Relaxed structures from a DFT study of interstitial Co in GaAlAs2 (P-4m2)

They can include metastable forms and reference structures, such as a clean host or a free molecule. Learned potentials proposed many of the starting structures, and made any amorphous part.

A periodic cell (Al12As24CoGa12, charge +1, net moment 2 μB), relaxed in HSE06:
49
Lattice="-4.0142 -8.0284 -5.6691 4.0142 -8.0284 5.6691 -8.0284 4.0142 5.6691" pbc="T T T"
Al -2.015 -10.021 -2.827
Al -6.027 -6.038 -2.841
As -1.954 -4.016 -1.474
As -2.007 -12.04 -1.444
As -6.033 -8.041 -1.446
As -2.031 -8.027 -1.42
As -6.031 -4.013 -1.442
Ga -8.118 -4.013 -0.075
Ga -3.939 -4.014 -0.082
Ga -0.025 -12.047 0.008
Ga -8.003 -8.021 0.004
Ga -4.046 -8.038 -0.012
Ga -0.023 -8.03 -0.016
Ga 0 -4.012 0.024
As -0.005 -14.051 1.423
As -4.017 -10.038 1.411
As -0.005 -10.032 1.406
As -8.013 -6.004 1.431
As -4.041 -6.013 1.409
As -0.009 -6.031 1.411
Co -6.046 -4.019 1.417
As -8.005 -2.018 1.425
As -4.037 -2.017 1.409
As -0.008 -2.002 1.423
Al -6.03 -10.034 2.805
Al -2.01 -10.019 2.821
Al -2.016 -6.004 2.822
Al 1.997 -6.022 2.827
Al -10.036 -2.036 2.825
Al -2.017 -2.028 2.831
Al -6.018 -6.106 2.9
Al -6.014 -1.921 2.898
As -6.086 -12.043 4.205
As -2.017 -8.017 4.216
As 1.991 -8.028 4.238
As -6.026 -4.013 4.216
As -1.999 -4.018 4.238
As -6.025 -8.084 4.285
As -6.018 0.059 4.282
Ga -0.023 -8.025 5.644
Ga -3.998 -4.011 5.65
Ga -3.988 -8.03 5.664
Ga 3.98 -8.027 5.677
Ga 0.009 -4.015 5.658
As -4.021 -6.02 7.071
As 0.004 -6.026 7.073
As -4.028 -2.007 7.076
Al -6.027 -6.002 8.481
Al -2.007 -6.019 8.469

A periodic cell (Al12As24CoGa12, net moment 1 μB), relaxed in HSE06 with forces of up to 0.19 eV/Å left:
49
Lattice="-4.0142 -8.0284 -5.6691 4.0142 -8.0284 5.6691 -8.0284 4.0142 5.6691" pbc="T T T"
Al -1.996 -10.041 -2.815
Al -6.051 -6.007 -2.84
Al -2.01 -6.018 -2.823
As -5.962 -8.007 -1.464
As -1.996 -12.041 -1.398
As -1.99 -8.027 -1.419
As -6.037 -4.005 -1.427
As -2.017 -4.01 -1.423
Ga 0.001 -16.038 0.003
Ga -3.995 -12.043 0.014
Ga 0.012 -12.041 0.021
Ga -3.993 -8.008 -0.006
Ga 0.003 -8.033 0.013
Ga -8.021 -3.996 0.022
Ga -4.027 -4 -0.007
Ga -0.011 -4.008 0.001
Ga -8.078 -7.969 0.057
As -0.009 -14.047 1.44
As -4.045 -10.02 1.416
As -0.007 -10.032 1.434
As -4.032 -6.003 1.418
As -0.037 -6.017 1.419
As -8.024 -1.995 1.442
As -4.009 -2.017 1.438
As 0.044 -1.997 1.399
As -8.008 -5.993 1.452
Al -2.026 -10.027 2.837
Al -2.047 -6.026 2.829
Al -1.95 -2.004 2.787
Al -6.028 -10.021 2.878
Al 1.996 -10.02 2.854
Al -6.009 -6.021 2.863
Al 1.928 -6.016 2.867
Al -6.011 -2.002 2.855
As -1.943 -4.026 4.21
As -6.006 -12.029 4.269
As -6.004 -8.018 4.277
As -2.013 -8.025 4.251
As 1.985 -8.019 4.268
As -6.022 -4.011 4.262
As -6.035 0.011 4.252
Co -2.958 -1.984 5.116
Ga -4 -8.021 5.693
Ga -0.014 -8.044 5.69
Ga -4.046 -4.05 5.725
As -4.005 -6.029 7.126
As -0.016 -6.026 7.095
As -4.068 -1.997 7.237
Al -2 -6.002 8.532

A periodic cell (Al12As24CoGa12, charge -1), relaxed in HSE06:
49
Lattice="-4.0142 -8.0284 -5.6691 4.0142 -8.0284 5.6691 -8.0284 4.0142 5.6691" pbc="T T T"
Al -6.03 -5.998 -2.861
As -2.018 -12.027 -1.466
As -6.061 -8.02 -1.473
As -2.048 -8.001 -1.475
As -6.039 -3.98 -1.469
As -2.044 -3.984 -1.458
Ga -4.059 -8.004 -0.056
Ga -4.006 -12.011 -0.027
Ga -0.054 -7.994 -0.026
Ga -8.03 -3.985 -0.022
Ga -4.046 -3.997 -0.036
Ga -0.023 -3.993 -0.03
As -0.013 -14.03 1.382
As -4.042 -9.995 1.393
As -0.056 -10.015 1.387
As -8.041 -6.002 1.387
As -4.054 -6.005 1.36
As -0.048 -5.994 1.394
As -8.041 -1.952 1.356
As -4.035 -1.998 1.4
As -0.03 -1.988 1.399
Al -6.068 -10.033 2.785
Al -2.061 -9.976 2.818
Al 1.946 -10.007 2.798
Al -10.052 -6.002 2.797
Al -6.024 -6 2.821
Al -2.071 -5.991 2.808
Al -10.042 -1.968 2.786
Al -6.057 -1.965 2.792
Al -2.05 -2.02 2.815
As -6.014 -12.023 4.215
As -6.08 -8.033 4.187
As -1.935 -7.999 4.204
As 2.009 -8.01 4.219
As -6.107 -3.969 4.187
As -1.965 -3.987 4.213
As -6.034 0.026 4.217
Co -2.876 -5.992 5.123
Ga -8.054 -8.01 5.631
Ga -4.071 -7.982 5.593
Ga -4.104 -4.032 5.608
Ga -4.037 0.004 5.649
Ga 0.023 -8.008 5.657
As -4.047 -2.028 7.031
As -0.007 -5.992 7.067
As -4.066 -6.014 7.164
Al -2.027 -5.998 8.47
Al -6.049 -1.999 8.46
Ga -4.009 -4.001 11.302

A periodic cell (Al12As24CoGa12, charge -2, net moment 1 μB), relaxed in HSE06:
49
Lattice="-4.0142 -8.0284 -5.6691 4.0142 -8.0284 5.6691 -8.0284 4.0142 5.6691" pbc="T T T"
Al -2.094 -10.013 -2.863
Al -6.091 -6.019 -2.909
Al -2.051 -6.013 -2.868
As -6.039 -8.023 -1.581
As -2.06 -12.047 -1.468
As -2.042 -4.013 -1.451
As -2.012 -8.013 -1.44
As -6.092 -4.045 -1.441
Ga -4.051 -8.007 -0.116
Ga -4.077 -4.005 -0.06
Ga -0.058 -12.036 -0.023
Ga -0.013 -8.013 -0.003
Ga -8.123 -3.991 -0.02
Ga -7.008 -8.032 0.725
As -0.053 -14.046 1.384
As -4.004 -10.142 1.435
As -0.038 -10.03 1.412
As -0.057 -5.994 1.393
As -8.157 -5.935 1.411
As -8.058 -2.009 1.412
As -4.122 -2.028 1.394
As -0.071 -2.047 1.368
As -4.035 -5.886 1.463
Co -4.99 -8.029 2.011
Al -2.034 -10.061 2.839
Al -6.121 -10.036 2.772
Al 1.977 -10.036 2.811
Al 1.938 -6.05 2.812
Al -6.141 -6.014 2.786
Al -2.039 -5.978 2.826
Al -2.083 -2.004 2.75
Al -6.093 -1.928 2.894
As -6.078 -12.038 4.205
As -2.076 -8.019 4.218
As 1.936 -8.041 4.246
As -6.07 -4.014 4.217
As -2.074 -3.974 4.226
As -6.054 -8.027 4.289
As -5.866 -0.005 4.341
Ga -7.967 -0.008 5.547
Ga 3.978 -8.045 5.647
Ga -4.096 -4.042 5.65
Ga -0.069 -4.023 5.615
Ga -4.067 -8.022 5.705
Ga -0.068 -8.04 5.672
As -4.033 -6.011 7.092
As -0.09 -6.012 7.056
As -4.133 -2.112 7.086
Al -2.061 -6.104 8.565

A periodic cell (Al12As24CoGa12, charge +3, net moment 4 μB), relaxed in HSE06 with forces of up to 0.14 eV/Å left:
49
Lattice="-4.0142 -8.0284 -5.6691 4.0142 -8.0284 5.6691 -8.0284 4.0142 5.6691" pbc="T T T"
Co -4.034 -8.028 -2.894
Al -6.066 -5.983 -2.856
As -2.01 -12.096 -1.45
As -1.959 -8.071 -1.441
As -6.037 -8.036 -1.427
As -5.997 -4.009 -1.434
As -2.006 -4.019 -1.437
Ga -3.979 -8.049 0.045
Ga -8.004 -4.029 -0.037
Ga -4.002 -4.032 -0.02
As 0.019 -14.033 1.378
As -3.996 -10.071 1.409
As 0.019 -10.062 1.429
As 0.013 -6.054 1.413
As -7.976 -6.028 1.393
As -3.986 -6.029 1.403
As 0.03 -2.069 1.384
As -7.995 -2.033 1.389
As -4.003 -2.02 1.389
Al -6.003 -10.051 2.802
Al -1.996 -10.041 2.811
Al -9.965 -6.104 2.79
Al -5.984 -6.061 2.809
Al -1.992 -6.051 2.811
Al -2.035 -2.078 2.801
Al -9.96 -1.985 2.807
Al -5.999 -2.034 2.795
As -5.978 -12.059 4.21
As -5.982 -8.061 4.23
As 2.011 -8.05 4.221
As -1.988 -8.046 4.229
As -5.985 -4.043 4.197
As -1.982 -4.049 4.229
As -5.99 -0.014 4.192
Ga -3.979 -8.046 5.645
Ga 0.013 -8.048 5.632
Ga -8.013 -7.94 5.558
Ga -3.992 -4.048 5.628
Ga 0.012 -4.03 5.639
Ga -8 -0.133 5.563
Ga -7.902 -4.05 5.684
Ga -4.092 -0.029 5.71
As -3.989 -6.042 7.061
As 0.008 -6.042 7.051
As -3.983 -2.054 7.064
Al -5.975 -6.037 8.469
Al -1.99 -6.028 8.458
Al -5.985 -2.045 8.458
Ga -3.984 -4.049 11.219

A periodic cell (Al12As24CoGa12, charge -3), relaxed in HSE06:
49
Lattice="-4.0142 -8.0284 -5.6691 4.0142 -8.0284 5.6691 -8.0284 4.0142 5.6691" pbc="T T T"
Ga -3.979 -7.886 -5.553
Al -2.021 -9.91 -2.788
Al -6.049 -5.942 -2.776
As -2.043 -4.231 -1.58
As -2.025 -11.994 -1.439
As -5.971 -8.001 -1.429
As -6.062 -3.973 -1.329
As -2.013 -8.014 -1.246
Ga -3.926 -3.966 -0.056
Ga -0.131 -4.028 -0.078
Ga -4.014 -12.021 0.022
Ga -0.037 -11.943 0.011
Ga -7.985 -8.046 0.01
Ga -4.011 -7.973 0.105
Ga 0.009 -7.986 0.105
Ga -8.041 -3.828 0.147
Co -10.006 -4.833 0.797
As -8.046 -6.098 1.414
As 0.021 -5.96 1.45
As 0.021 -2.103 1.374
As -3.979 -1.999 1.447
As -0.08 -13.866 1.474
As -4.046 -10.019 1.47
As 0.02 -10 1.486
As -4.04 -5.932 1.473
As -7.965 -1.782 1.49
Al -10.035 -2.985 2.155
Al -6.088 -5.957 2.836
Al -1.996 -5.978 2.843
Al -1.918 -1.958 2.802
Al 2.015 -10.115 2.949
Al -6.044 -10.046 2.897
Al -2.017 -10.033 2.872
Al 2.018 -6.014 2.876
Al -5.981 -1.919 2.874
As -5.995 -12.06 4.173
As -6.038 -7.981 4.247
As -1.975 -7.991 4.249
As 2.07 -8.038 4.266
As -6.054 -3.96 4.262
As -2.017 -3.964 4.258
As -6.018 0.057 4.293
Ga 0.066 -8.024 5.684
Ga -4.004 -7.938 5.656
Ga -4.035 -3.992 5.695
As -4.051 -5.984 7.1
As -0.004 -6.017 7.101
As -4.015 -2.011 7.106
Al -2.022 -6 8.483

A periodic cell (Al12As24CoGa12, charge +3, net moment 2 μB), relaxed in HSE06:
49
Lattice="-4.0142 -8.0284 -5.6691 4.0142 -8.0284 5.6691 -8.0284 4.0142 5.6691" pbc="T T T"
Co -4.023 -8.038 -2.916
Al -6.046 -5.989 -2.864
As -2.011 -12.093 -1.449
As -6.011 -8.052 -1.417
As -1.984 -8.059 -1.426
As -5.992 -4.021 -1.426
As -2.011 -4.01 -1.447
Ga -7.999 -4.027 -0.035
Ga -3.996 -4.038 -0.018
Ga -3.976 -8.057 0.072
As 0.019 -14.039 1.374
As -3.991 -10.084 1.421
As 0.01 -10.061 1.419
As -7.981 -6.025 1.399
As -3.99 -6.029 1.422
As 0.009 -6.043 1.416
As 0.025 -2.053 1.379
As -7.992 -2.033 1.398
As -4 -2.021 1.388
Al -6.001 -10.053 2.801
Al -1.994 -10.053 2.819
Al -9.973 -6.096 2.795
Al -5.991 -6.051 2.815
Al -1.994 -6.054 2.821
Al -2.035 -2.081 2.813
Al -9.976 -1.983 2.797
Al -5.993 -2.034 2.798
As -5.97 -12.062 4.205
As -5.975 -8.061 4.224
As -1.991 -8.056 4.232
As 2.006 -8.051 4.205
As -1.983 -4.058 4.24
As -5.987 -4.037 4.209
As -5.99 -0.009 4.195
Ga -8.006 -7.934 5.54
Ga -8.008 -0.133 5.548
Ga 0.013 -8.051 5.626
Ga -3.982 -8.048 5.648
Ga -3.991 -4.043 5.634
Ga 0.015 -4.041 5.646
Ga -7.913 -4.036 5.68
Ga -4.079 -0.022 5.702
As 0.013 -6.054 7.057
As -3.989 -6.041 7.06
As -3.981 -2.045 7.065
Al -5.982 -6.034 8.451
Al -1.988 -6.03 8.451
Al -5.987 -2.038 8.452
Ga -3.985 -4.042 11.189

A periodic cell (Al12As24CoGa12, charge +2, net moment 3 μB), relaxed in DD-RSH-CAM with forces of up to 0.16 eV/Å left:
49
Lattice="-4.0142 -8.0284 -5.6691 4.0142 -8.0284 5.6691 -8.0284 4.0142 5.6691" pbc="T T T"
Co -4.017 -8.049 -2.904
Al -6.062 -5.98 -2.863
As -2.007 -12.099 -1.454
As -2.008 -4.004 -1.452
As -6.05 -8.051 -1.425
As -1.947 -8.057 -1.43
As -5.997 -4.017 -1.445
Ga -8.001 -4.024 -0.03
Ga -4.003 -4.032 -0.016
Ga -3.981 -8.061 0.073
As 0.018 -14.014 1.367
As -3.991 -10.085 1.421
As 0.012 -10.061 1.419
As -7.976 -6.02 1.402
As -3.989 -6.026 1.406
As 0.012 -6.047 1.426
As 0.026 -2.085 1.362
As -7.993 -2.027 1.388
As -4.006 -2.022 1.386
Al -6.001 -10.052 2.807
Al -1.993 -10.048 2.824
Al -9.964 -6.109 2.803
Al -5.982 -6.056 2.819
Al -1.999 -6.056 2.823
Al -2.048 -2.09 2.819
Al -9.962 -1.969 2.807
Al -5.999 -2.032 2.802
As -5.97 -12.058 4.195
As -5.97 -8.061 4.211
As -1.989 -8.052 4.215
As 1.999 -8.052 4.195
As -1.986 -4.061 4.227
As -5.982 -4.038 4.189
As -5.99 -0.008 4.18
Ga -7.997 -7.936 5.547
Ga 0.007 -8.051 5.634
Ga -3.993 -4.051 5.641
Ga -8.004 -0.143 5.556
Ga -3.978 -8.041 5.651
Ga -7.893 -4.038 5.7
Ga 0.01 -4.039 5.652
Ga -4.097 -0.021 5.724
As 0.004 -6.051 7.05
As -3.988 -6.043 7.065
As -3.978 -2.051 7.062
Al -5.982 -6.033 8.459
Al -1.99 -6.025 8.46
Al -5.98 -2.041 8.46
Ga -3.989 -4.037 11.199

A periodic cell (Al12As24CoGa12, charge +1, net moment 2 μB), relaxed in DD-RSH-CAM:
49
Lattice="-4.0142 -8.0284 -5.6691 4.0142 -8.0284 5.6691 -8.0284 4.0142 5.6691" pbc="T T T"
Al -2.018 -10.023 -2.828
Al -6.029 -6.036 -2.84
As -1.944 -4.016 -1.485
As -2.005 -12.04 -1.448
As -6.031 -8.04 -1.45
As -2.031 -8.028 -1.427
As -6.032 -4.013 -1.446
Ga -8.129 -4.015 -0.081
Ga -3.928 -4.013 -0.088
Ga -0.027 -12.05 0.012
Ga -8.003 -8.019 0.004
Ga -4.043 -8.041 -0.011
Ga -0.023 -8.028 -0.016
Ga 0.001 -4.013 0.028
As -0.006 -14.054 1.432
As -4.017 -10.041 1.418
As -0.006 -10.031 1.409
As -8.016 -6.007 1.438
As -4.038 -6.015 1.411
As -0.008 -6.033 1.42
Co -6.045 -4.019 1.418
As -8.007 -2.015 1.426
As -4.034 -2.016 1.417
As -0.008 -1.999 1.426
Al -6.033 -10.035 2.803
Al -2.009 -10.02 2.82
Al -2.016 -6.006 2.822
Al 1.999 -6.021 2.828
Al -10.035 -2.036 2.823
Al -2.014 -2.025 2.831
Al -6.016 -6.113 2.905
Al -6.015 -1.915 2.904
As -6.095 -12.043 4.194
As -2.015 -8.019 4.212
As 1.988 -8.028 4.23
As -6.023 -4.014 4.218
As -2.002 -4.018 4.231
As -6.028 -8.091 4.284
As -6.019 0.066 4.28
Ga -0.022 -8.026 5.646
Ga -3.988 -8.028 5.663
Ga 3.975 -8.025 5.676
Ga -3.998 -4.013 5.653
Ga 0.008 -4.013 5.655
As -4.022 -6.022 7.078
As 0.005 -6.023 7.075
As -4.03 -2.005 7.078
Al -6.028 -6.001 8.48
Al -2.006 -6.018 8.466

A periodic cell (Al12As24CoGa12, net moment 1 μB), relaxed in DD-RSH-CAM:
49
Lattice="-4.0142 -8.0284 -5.6691 4.0142 -8.0284 5.6691 -8.0284 4.0142 5.6691" pbc="T T T"
Al -6.037 -5.98 -2.886
Al -2.012 -10.033 -2.81
Al -2.006 -6.013 -2.824
As -5.957 -7.975 -1.503
As -1.999 -12.039 -1.414
As -1.993 -8.021 -1.425
As -6.034 -4.009 -1.433
As -2.023 -4.009 -1.424
Ga -3.992 -12.046 0.014
Ga -3.992 -8.006 -0.012
Ga 0.006 -8.035 0.018
Ga -8.024 -3.986 0.017
Ga -4.024 -4.006 0.001
Ga -0.004 -4.014 -0.003
Ga -8.074 -7.909 0.092
As 0.005 -14.031 1.432
As -4.054 -10.018 1.416
As -0.022 -10.034 1.44
As -4.039 -6.013 1.418
As -0.033 -6.022 1.418
As -4.015 -2.017 1.44
As 0.05 -1.999 1.389
As -8.021 -5.949 1.492
As -8.01 -2.001 1.461
Al -1.938 -2.002 2.745
Al -2.034 -10.027 2.836
Al -2.039 -6.05 2.796
Al -6.02 -10.015 2.884
Al 1.976 -10.024 2.857
Al -6.002 -6.012 2.862
Al 1.911 -6.027 2.879
Al -5.999 -2.007 2.865
As -2.013 -8.023 4.246
As -1.943 -4.05 4.182
As -6.012 -12.026 4.254
As -6.005 -8.007 4.263
As 1.985 -8.028 4.267
As -6.018 -4.018 4.271
As -6.02 0.011 4.258
Co -2.936 -1.99 5.13
Ga -8.025 -12.016 5.672
Ga -8.014 -8.019 5.681
Ga -4.002 -8.035 5.693
Ga -0.01 -8.038 5.699
Ga -4.053 -4.117 5.758
As -0.031 -6.02 7.101
As -4.02 -6.07 7.168
As -4.081 -2.003 7.256
Al -1.998 -6.009 8.541

A periodic cell (Al12As24CoGa12, charge -1), relaxed in DD-RSH-CAM:
49
Lattice="-4.0142 -8.0284 -5.6691 4.0142 -8.0284 5.6691 -8.0284 4.0142 5.6691" pbc="T T T"
Al -2.037 -10.019 -2.876
Al -6.032 -5.996 -2.855
As -2.001 -12.025 -1.467
As -6.061 -8.018 -1.476
As -2.054 -8.007 -1.479
As -6.034 -3.981 -1.462
As -2.04 -3.983 -1.452
Ga -4.059 -8.005 -0.051
Ga -3.992 -12.011 -0.03
Ga -0.057 -8.001 -0.027
Ga -8.043 -3.993 -0.027
Ga -4.033 -4.001 -0.013
As -0.019 -14.038 1.392
As -4.045 -10 1.387
As -0.05 -10.022 1.382
As -8.052 -6.005 1.391
As -4.063 -6.018 1.381
As -0.017 -5.99 1.381
As -8.046 -1.985 1.39
As -4.057 -1.986 1.404
As -0.04 -1.983 1.395
Al -6.058 -10.023 2.794
Al -2.05 -9.999 2.795
Al 1.94 -10.021 2.8
Al -6.05 -6.014 2.809
Al -2.029 -5.988 2.754
Al -10.052 -1.967 2.798
Al -6.055 -1.967 2.805
Al -2.054 -1.997 2.794
As -6.03 -12.02 4.209
As -6.068 -8.029 4.198
As -1.926 -8.007 4.154
As 1.992 -8.012 4.199
As -6.111 -3.981 4.176
As -1.949 -3.966 4.181
As -6.027 0.021 4.212
Co -2.9 -5.989 5.087
Ga -8.029 -8.02 5.645
Ga -4.07 -8.021 5.648
Ga -4.113 -3.975 5.627
Ga -8.038 0.027 5.636
Ga -4.032 0.01 5.649
Ga 0.015 -8.006 5.65
As -4.041 -1.996 7.049
As -0.015 -5.994 7.075
As -4.068 -5.99 7.192
Al -2.023 -6.003 8.493
Al -6.041 -1.99 8.465
Ga -4.028 -3.997 11.295

A periodic cell (Al12As24CoGa12, charge -1), relaxed in DD-RSH-CAM:
49
Lattice="-4.0142 -8.0284 -5.6691 4.0142 -8.0284 5.6691 -8.0284 4.0142 5.6691" pbc="T T T"
Al -6.089 -5.993 -2.884
Al -2.069 -5.994 -2.854
As -2.025 -12.021 -1.473
As -6.063 -8.003 -1.492
As -2.047 -8.013 -1.477
As -6.046 -3.999 -1.477
As -2.053 -3.996 -1.45
Ga -4.017 -11.987 -0.051
Ga -4.051 -7.994 -0.057
Ga -8.041 -7.99 -0.015
Ga -0.032 -8.001 -0.042
Ga -8.025 -4.005 -0.012
Ga -4.048 -4.019 -0.022
As -0.039 -10.029 1.349
As -0.053 -14.031 1.393
As -4.049 -9.999 1.369
As -8.007 -6 1.417
As -4.037 -6.014 1.383
As -0.007 -5.998 1.373
As -8.062 -2.032 1.45
As -4.054 -1.997 1.383
As 0.007 -1.965 1.359
Al -2.034 -10.067 2.74
Al -2.007 -5.997 2.745
Al -2.012 -1.936 2.727
Al -6.021 -10.019 2.805
Al 1.896 -10.021 2.841
Al -10.038 -6.002 2.792
Al -5.981 -6.006 2.85
Al 1.969 -6.003 2.814
Al -6.035 -1.978 2.818
As -1.963 -8.089 4.138
As -1.975 -3.9 4.136
As -6.013 -12.002 4.212
As -6.039 -8.039 4.209
As 1.986 -8.006 4.21
As -6.055 -3.976 4.207
As -6.03 0.024 4.214
Co -2.931 -5.997 5.087
Ga -8.041 -8.025 5.625
Ga -0.004 -8.025 5.642
Ga -8.048 0.033 5.627
Ga -4.077 -8.102 5.686
Ga -4.09 -3.905 5.685
As -0.086 -5.988 7.033
As -4.035 -1.941 7.112
As -4.108 -6.003 7.207
Al -2.043 -5.99 8.522
Ga -4.013 -3.984 11.286

A periodic cell (Al12As24CoGa12, charge -2, net moment 1 μB), relaxed in DD-RSH-CAM with forces of up to 0.12 eV/Å left:
49
Lattice="-4.0142 -8.0284 -5.6691 4.0142 -8.0284 5.6691 -8.0284 4.0142 5.6691" pbc="T T T"
Al -2.093 -10.031 -2.873
Al -6.099 -6.021 -2.901
Al -2.049 -5.998 -2.891
As -6.031 -8.034 -1.601
As -2.085 -12.052 -1.464
As -1.945 -8.011 -1.519
As -2.04 -4.008 -1.468
As -6.089 -4.046 -1.443
Ga -3.978 -7.996 -0.186
Ga -4.076 -3.967 -0.067
Ga -0.121 -12.039 0.021
Ga -0.007 -8.013 0.011
Ga -8.102 -3.993 -0.001
Ga -0.038 -0.021 -0.006
Ga -7.019 -8.041 0.685
As -0.069 -14.048 1.399
As -4.006 -10.191 1.422
As -0.056 -10.032 1.427
As -8.149 -5.961 1.41
As -0.066 -5.986 1.397
As -0.077 -2.058 1.376
As -8.051 -1.988 1.411
As -4.119 -2.017 1.391
As -4.038 -5.823 1.458
Co -4.935 -8.022 2.049
Al -2.084 -2.016 2.748
Al -6.135 -10.075 2.802
Al -2.048 -10.074 2.841
Al 1.974 -10.03 2.804
Al 1.928 -6.05 2.817
Al -6.16 -5.971 2.815
Al -2.045 -5.952 2.822
Al -6.081 -1.93 2.889
As -6.069 -12.058 4.227
As -2.084 -8.009 4.187
As 1.941 -8.041 4.236
As -6.057 -3.994 4.24
As -2.078 -3.972 4.23
As -6.119 -8.028 4.317
As -5.862 -0.009 4.338
Ga -7.971 -0.006 5.545
Ga -0.086 -4.064 5.621
Ga -4.07 -8.016 5.684
Ga -0.065 -8.041 5.666
Ga -4.076 -4.039 5.671
As -4.033 -6.022 7.1
As -0.09 -6.03 7.058
As -4.133 -2.101 7.106
Al -2.054 -6.106 8.564

A periodic cell (Al12As24CoGa12, charge +3, net moment 4 μB), relaxed in DD-RSH-CAM with forces of up to 0.16 eV/Å left:
49
Lattice="-4.0142 -8.0284 -5.6691 4.0142 -8.0284 5.6691 -8.0284 4.0142 5.6691" pbc="T T T"
Co -4.028 -8.034 -2.892
Al -6.068 -5.978 -2.856
As -2.011 -12.097 -1.455
As -1.93 -8.066 -1.428
As -6.065 -8.039 -1.414
As -6.001 -4.007 -1.439
As -2.007 -4.018 -1.446
Ga -3.982 -8.054 0.047
Ga -8.004 -4.03 -0.037
Ga -4.003 -4.032 -0.026
As 0.015 -14.004 1.366
As -3.993 -10.074 1.421
As 0.021 -10.059 1.433
As 0.015 -6.051 1.427
As -7.98 -6.025 1.406
As -3.985 -6.028 1.406
As 0.028 -2.097 1.367
As -7.992 -2.03 1.392
As -4.002 -2.024 1.395
Al -6.003 -10.053 2.801
Al -1.992 -10.041 2.812
Al -9.965 -6.105 2.797
Al -5.982 -6.058 2.806
Al -1.994 -6.054 2.811
Al -2.038 -2.085 2.806
Al -9.959 -1.98 2.801
Al -5.998 -2.036 2.793
As -5.975 -12.059 4.203
As -5.979 -8.058 4.218
As 2.008 -8.052 4.213
As -1.986 -8.047 4.225
As -1.984 -4.056 4.227
As -5.98 -4.043 4.194
As -5.991 -0.017 4.182
Ga -8.009 -7.929 5.548
Ga 0.014 -8.05 5.631
Ga -3.98 -8.044 5.641
Ga -3.991 -4.05 5.63
Ga 0.012 -4.03 5.639
Ga -8 -0.146 5.553
Ga -7.89 -4.044 5.697
Ga -4.105 -0.026 5.718
As -3.99 -6.044 7.071
As 0.006 -6.042 7.055
As -3.984 -2.053 7.071
Al -5.978 -6.037 8.468
Al -1.988 -6.028 8.458
Al -5.984 -2.047 8.46
Ga -3.984 -4.044 11.214

A periodic cell (Al12As24CoGa12, charge -3), relaxed in DD-RSH-CAM with forces of up to 0.13 eV/Å left:
49
Lattice="-4.0142 -8.0284 -5.6691 4.0142 -8.0284 5.6691 -8.0284 4.0142 5.6691" pbc="T T T"
Ga -3.966 -7.868 -5.544
Al -2.014 -9.911 -2.784
Al -6.055 -5.931 -2.767
As -2.047 -4.243 -1.592
As -2.023 -11.994 -1.439
As -5.972 -7.999 -1.434
As -2.014 -8.004 -1.253
As -6.076 -3.964 -1.321
Ga -3.928 -3.966 -0.057
Ga -0.134 -4.035 -0.085
Ga -4.013 -12.022 0.024
Ga -0.036 -11.939 0.018
Ga -7.987 -8.059 0.004
Ga -4.013 -7.968 0.104
Ga 0.011 -7.979 0.106
Ga -8.053 -3.806 0.167
Co -10.006 -4.876 0.779
As -8.044 -6.113 1.409
As 0.02 -2.111 1.376
As -3.978 -1.997 1.449
As -0.073 -13.849 1.504
As -4.044 -10.016 1.471
As 0.023 -9.991 1.495
As 0.024 -5.955 1.459
As -4.044 -5.931 1.48
As -7.976 -1.745 1.515
Al -10.03 -3.009 2.136
Al -6.093 -5.965 2.839
Al -1.997 -5.976 2.843
Al -1.92 -1.96 2.804
Al -6.042 -10.056 2.893
Al -2.017 -10.033 2.871
Al 2.023 -6.012 2.881
Al -5.983 -1.916 2.872
Al 2.018 -10.117 2.953
As -5.991 -12.072 4.159
As -6.041 -7.991 4.242
As -1.974 -7.99 4.241
As 2.083 -8.038 4.265
As -6.056 -3.96 4.252
As -2.016 -3.962 4.255
As -6.018 0.058 4.289
Ga -4.005 -7.93 5.649
Ga 0.069 -8.025 5.676
Ga -4.036 -3.99 5.691
As -4.056 -5.982 7.098
As -0.001 -6.021 7.103
As -4.013 -2.013 7.11
Al -2.024 -6.008 8.47

A periodic cell (Al12As24CoGa12, charge -3, net moment 2 μB), relaxed in DD-RSH-CAM with forces of up to 0.16 eV/Å left:
49
Lattice="-4.0142 -8.0284 -5.6691 4.0142 -8.0284 5.6691 -8.0284 4.0142 5.6691" pbc="T T T"
Al -2.016 -9.972 -2.763
Al -6.057 -5.941 -2.792
As -2.029 -4.236 -1.577
As -2.007 -12.022 -1.42
As -6.011 -7.977 -1.428
As -5.981 -3.961 -1.389
As -2.021 -8.024 -1.294
Ga -0.086 -15.945 0.038
Ga -0.021 -11.975 0.047
Ga -7.996 -8.038 0.036
Ga -0.149 -4.01 -0.043
Ga -3.877 -3.947 -0.015
Ga -3.979 -12.02 0.063
Ga -4.037 -7.966 0.074
Ga 0.016 -7.991 0.069
Ga -7.909 -3.834 0.128
Co -10.004 -4.999 0.63
As 0.012 -5.965 1.437
As -0.088 -13.944 1.459
As -4.033 -9.979 1.453
As 0.014 -9.994 1.471
As -7.957 -6.125 1.501
As -4.022 -5.948 1.459
As -0.077 -2.098 1.458
As -4.007 -1.954 1.458
As -7.974 -1.79 1.524
Al -10.031 -2.982 2.15
Al -2.009 -10.02 2.849
Al -6.025 -9.936 2.844
Al -1.989 -5.965 2.837
Al 1.999 -10.143 2.935
Al -5.992 -5.971 2.904
Al 2.013 -5.989 2.853
Al -2.008 -1.978 2.883
Al -5.983 -1.874 2.899
As -6.004 -11.974 4.092
As -2.006 -7.987 4.229
As 1.981 -8.038 4.193
As -6.022 -7.976 4.292
As -1.999 -3.981 4.282
As -6.013 -3.931 4.267
As -6.032 0.111 4.336
Ga -3.995 -7.954 5.686
Ga 0.008 -8.01 5.672
Ga -3.993 -4.002 5.73
As -4.063 -5.999 7.125
As -0.02 -6.033 7.113
As -4.016 -1.993 7.111
Al -2.03 -5.991 8.477
